r2SCAN run on Hf2ZrO (hafnium zirconium oxide) in Pnna, No. 52 finished: ωp = 2.90 eV, square root of the mean-square Fermi velocity = 3.64 ×10⁵ m/s, interconnect figure of merit ρλ = 22.4 ×10⁻¹⁶ Ω m², lowest Drude plasma frequency = 1.82 eV, maximum Drude plasma frequency = 4.10 eV, ρλ along the most favorable axis = 11.9 ×10⁻¹⁶ Ω m²
r2SCAN run on Sr-Pd-In compound SrPd4In6 in I-42m, No. 121 finished: ωp = 3.50 eV, square root of the mean-square Fermi velocity = 4.43 ×10⁵ m/s, interconnect figure of merit ρλ = 19.0 ×10⁻¹⁶ Ω m², lowest Drude plasma frequency = 3.37 eV, maximum Drude plasma frequency = 3.57 eV, ρλ along the most favorable axis = 18.4 ×10⁻¹⁶ Ω m²
r2SCAN run on Ti3MnGa2C2 (titanium manganese gallium carbide) in P3m1, No. 156 finished: ωp = 2.97 eV, square root of the mean-square Fermi velocity = 2.72 ×10⁵ m/s, interconnect figure of merit ρλ = 18.7 ×10⁻¹⁶ Ω m², lowest Drude plasma frequency = 1.53 eV, maximum Drude plasma frequency = 3.47 eV, ρλ along the most favorable axis = 13.6 ×10⁻¹⁶ Ω m²
r2SCAN run on PtAu2Sn2Sb2 (platinum gold tin antimonide) in C2/m, No. 12 finished: ωp = 5.52 eV, square root of the mean-square Fermi velocity = 7.92 ×10⁵ m/s, interconnect figure of merit ρλ = 13.9 ×10⁻¹⁶ Ω m², lowest Drude plasma frequency = 4.36 eV, maximum Drude plasma frequency = 6.15 eV, ρλ along the most favorable axis = 11.8 ×10⁻¹⁶ Ω m²
r2SCAN run on Li-Sc-Pt-In compound LiScPtIn in F-43m, No. 216 finished: ωp = 4.33 eV, square root of the mean-square Fermi velocity = 4.37 ×10⁵ m/s, interconnect figure of merit ρλ = 12.0 ×10⁻¹⁶ Ω m²
r2SCAN run on SrNi4P2 (strontium nickel phosphide) in Cmmm, No. 65 finished: ωp = 3.95 eV, square root of the mean-square Fermi velocity = 3.33 ×10⁵ m/s, interconnect figure of merit ρλ = 11.4 ×10⁻¹⁶ Ω m², lowest Drude plasma frequency = 3.52 eV, maximum Drude plasma frequency = 4.41 eV, ρλ along the most favorable axis = 8.49 ×10⁻¹⁶ Ω m²
r2SCAN run on SrCaZn4 in Imm2 finished: ωp = 4.04 eV, square root of the mean-square Fermi velocity = 5.28 ×10⁵ m/s, interconnect figure of merit ρλ = 17.9 ×10⁻¹⁶ Ω m², lowest Drude plasma frequency = 3.66 eV, maximum Drude plasma frequency = 4.41 eV, ρλ along the most favorable axis = 16.9 ×10⁻¹⁶ Ω m²
r2SCAN run on Sr-Pd-Ga compound SrPd4Ga6 in P-6m2, No. 187 finished: ωp = 5.12 eV, square root of the mean-square Fermi velocity = 7.82 ×10⁵ m/s, interconnect figure of merit ρλ = 15.4 ×10⁻¹⁶ Ω m², lowest Drude plasma frequency = 4.01 eV, maximum Drude plasma frequency = 6.83 eV, ρλ along the most favorable axis = 9.40 ×10⁻¹⁶ Ω m²
r2SCAN run on La5Ru3Ge2 (lanthanum ruthenium germanide) in I2_13, No. 199 finished: ωp = 1.72 eV, square root of the mean-square Fermi velocity = 1.58 ×10⁵ m/s, interconnect figure of merit ρλ = 30.1 ×10⁻¹⁶ Ω m²
r2SCAN run on Ba2AgSi3 (barium silver silicide) in Fmmm, No. 69 finished: ωp = 0.99 eV, square root of the mean-square Fermi velocity = 2.34 ×10⁵ m/s, interconnect figure of merit ρλ = 137 ×10⁻¹⁶ Ω m², lowest Drude plasma frequency = 0.81 eV, maximum Drude plasma frequency = 1.26 eV, ρλ along the most favorable axis = 92.0 ×10⁻¹⁶ Ω m²
r²SCAN+rVV10 run on RbCuScSe3 (rubidium copper scandium selenide) in P2_1/m, No. 11 finished: ωp = 1.91 eV, square root of the mean-square Fermi velocity = 2.82 ×10⁵ m/s, interconnect figure of merit ρλ = 42.8 ×10⁻¹⁶ Ω m², lowest Drude plasma frequency = 0.23 eV, maximum Drude plasma frequency = 2.71 eV, ρλ along the most favorable axis = 22.0 ×10⁻¹⁶ Ω m²
r2SCAN run on Y-Sc-Pd-Sn compound YSc3Pd8Sn4 in R-3m, No. 166 finished: ωp = 3.93 eV, square root of the mean-square Fermi velocity = 5.07 ×10⁵ m/s, interconnect figure of merit ρλ = 17.0 ×10⁻¹⁶ Ω m², lowest Drude plasma frequency = 3.51 eV, maximum Drude plasma frequency = 4.13 eV, ρλ along the most favorable axis = 15.5 ×10⁻¹⁶ Ω m²
r2SCAN run on Ca-Rh-Zn compound Ca2Rh2Zn in Immm, No. 71 finished: ωp = 4.05 eV, square root of the mean-square Fermi velocity = 5.56 ×10⁵ m/s, interconnect figure of merit ρλ = 17.7 ×10⁻¹⁶ Ω m², lowest Drude plasma frequency = 3.01 eV, maximum Drude plasma frequency = 4.78 eV, ρλ along the most favorable axis = 13.7 ×10⁻¹⁶ Ω m²
r2SCAN run on Sc2Ni3Ge4 (scandium nickel germanide) in Cmce, No. 64 finished: ωp = 3.28 eV, square root of the mean-square Fermi velocity = 3.43 ×10⁵ m/s, interconnect figure of merit ρλ = 16.8 ×10⁻¹⁶ Ω m², lowest Drude plasma frequency = 3.12 eV, maximum Drude plasma frequency = 3.37 eV, ρλ along the most favorable axis = 15.8 ×10⁻¹⁶ Ω m²
r2SCAN run on Ni8SiP2 in Immm, No. 71 finished: ωp = 3.26 eV, square root of the mean-square Fermi velocity = 2.84 ×10⁵ m/s, interconnect figure of merit ρλ = 14.6 ×10⁻¹⁶ Ω m², lowest Drude plasma frequency = 2.62 eV, maximum Drude plasma frequency = 3.99 eV, ρλ along the most favorable axis = 10.3 ×10⁻¹⁶ Ω m²
r2SCAN run on Ca-Pd-Ga compound CaPdGa5 in P4/mmm, No. 123 finished: ωp = 5.80 eV, square root of the mean-square Fermi velocity = 8.89 ×10⁵ m/s, interconnect figure of merit ρλ = 13.8 ×10⁻¹⁶ Ω m², lowest Drude plasma frequency = 5.04 eV, maximum Drude plasma frequency = 6.14 eV, ρλ along the most favorable axis = 12.4 ×10⁻¹⁶ Ω m²
r2SCAN run on YHf3Fe8 in R3m finished: ωp = 2.95 eV, square root of the mean-square Fermi velocity = 3.07 ×10⁵ m/s, interconnect figure of merit ρλ = 18.7 ×10⁻¹⁶ Ω m², lowest Drude plasma frequency = 2.87 eV, maximum Drude plasma frequency = 2.99 eV, ρλ along the most favorable axis = 18.3 ×10⁻¹⁶ Ω m²
r2SCAN run on Ca-La-Pt compound CaLa3Pt2 in Pmc2_1, No. 26 finished: ωp = 2.25 eV, square root of the mean-square Fermi velocity = 2.48 ×10⁵ m/s, interconnect figure of merit ρλ = 26.4 ×10⁻¹⁶ Ω m², lowest Drude plasma frequency = 1.41 eV, maximum Drude plasma frequency = 3.03 eV, ρλ along the most favorable axis = 15.8 ×10⁻¹⁶ Ω m²
r2SCAN run on Ba2PdZn5 in Cmcm finished: ωp = 3.05 eV, square root of the mean-square Fermi velocity = 4.57 ×10⁵ m/s, interconnect figure of merit ρλ = 26.7 ×10⁻¹⁶ Ω m², lowest Drude plasma frequency = 2.61 eV, maximum Drude plasma frequency = 3.38 eV, ρλ along the most favorable axis = 21.9 ×10⁻¹⁶ Ω m²
r2SCAN run on LaAgSn2 in Cmcm finished: ωp = 3.37 eV, square root of the mean-square Fermi velocity = 5.85 ×10⁵ m/s, interconnect figure of merit ρλ = 28.3 ×10⁻¹⁶ Ω m², lowest Drude plasma frequency = 2.14 eV, maximum Drude plasma frequency = 4.11 eV, ρλ along the most favorable axis = 20.7 ×10⁻¹⁶ Ω m²
r2SCAN run on Yb-Mg-Sn compound YbMgSn in P-62m, No. 189 finished: ωp = 0.89 eV, square root of the mean-square Fermi velocity = 2.60 ×10⁵ m/s, interconnect figure of merit ρλ = 186 ×10⁻¹⁶ Ω m², lowest Drude plasma frequency = 0.76 eV, maximum Drude plasma frequency = 1.11 eV, ρλ along the most favorable axis = 132 ×10⁻¹⁶ Ω m²
r2SCAN run on W10GeSi5 in I422 finished: ωp = 3.43 eV, square root of the mean-square Fermi velocity = 3.79 ×10⁵ m/s, interconnect figure of merit ρλ = 16.9 ×10⁻¹⁶ Ω m², lowest Drude plasma frequency = 3.29 eV, maximum Drude plasma frequency = 3.50 eV, ρλ along the most favorable axis = 16.3 ×10⁻¹⁶ Ω m²
r2SCAN run on FeIrZn in Imm2 finished: ωp = 5.27 eV, square root of the mean-square Fermi velocity = 4.86 ×10⁵ m/s, interconnect figure of merit ρλ = 10.6 ×10⁻¹⁶ Ω m², lowest Drude plasma frequency = 5.07 eV, maximum Drude plasma frequency = 5.37 eV, ρλ along the most favorable axis = 9.57 ×10⁻¹⁶ Ω m²
r2SCAN run on Sr-La-Ir compound Sr2LaIr9 in R-3m, No. 166 finished: ωp = 3.01 eV, square root of the mean-square Fermi velocity = 2.89 ×10⁵ m/s, interconnect figure of merit ρλ = 17.0 ×10⁻¹⁶ Ω m², lowest Drude plasma frequency = 2.64 eV, maximum Drude plasma frequency = 3.17 eV, ρλ along the most favorable axis = 15.3 ×10⁻¹⁶ Ω m²